First-principles data

[HSE06] beta-trisilicon tetranitride (space group P6_3/m), C_i defect, charge 0, spin 1, about Cs symmetry, nucleus: N with 3 Si at 1.71 to 1.73 Å, 3.92 Å from the atom with the most spin: net p spin on the atom (in its PAW sphere) = 0.009 electrons
[HSE06] baddeleyite-type hafnium(IV) oxide, Ni_Hf defect, charge -1, spin 1/2, about C1 symmetry, nucleus: O with 3 Hf at 2.13 to 2.30 Å and 1 Ni at 2.22 Å, 2.22 Å from the atom with the most spin (remark: the ground state is unsure): net p spin on the atom (in its PAW sphere) = -0.010 electrons
[HSE06] quartz (silicon(IV) oxide) (space group P3_221), N_O-As_Si pair, charge +1, spin 1/2, about C1 symmetry, nucleus: O with 2 Si at 1.60 to 1.62 Å, 2.67 Å from the atom with the most spin: net p spin on the atom (in its PAW sphere) = 0.037 electrons
[HSE06] sapphire (aluminum(III) oxide), Cu_Al defect, charge -1, spin 1/2, about C1 symmetry, nucleus: O with 3 Al at 1.80 to 1.92 Å and 1 Cu at 2.16 Å, 2.16 Å from the atom with the most spin: net p spin on the atom (in its PAW sphere) = 0.014 electrons
[HSE06] bixbyite diindium trioxide (space group Ia-3), Ca_In defect, charge 0, spin 1/2, on the In site with 6 O at a mean 2.18 Å, about C1 symmetry, nucleus: O with 4 In at 2.12 to 2.25 Å, 2.71 Å from the atom with the most spin (remark: a lower, rearranged state exists): net p spin on the atom (in its PAW sphere) = 0.083 electrons
[HSE06] indium gallium zinc oxide (space group P2/m), V_Ga-W_In pair, Ga and Zn ordered in rows, charge +1, spin 1/2, on the In site with 6 O at a mean 2.19 Å, about C1 symmetry, nucleus: O with 2 Ga at 1.90 to 1.91 Å and 1 Zn at 2.00 Å, 2.61 Å from the atom with the most spin (remark: not fully relaxed): net p spin on the atom (in its PAW sphere) = 0.028 electrons
[HSE06] beta-Ga2O3 (space group C2/m), interstitial N, charge +2, spin 1/2, about C1 symmetry, nucleus: N with 2 O at 1.30 to 1.35 Å and 1 Ga at 1.98 Å, part of the defect and with the most spin: net p spin on the atom (in its PAW sphere) = 0.465 electrons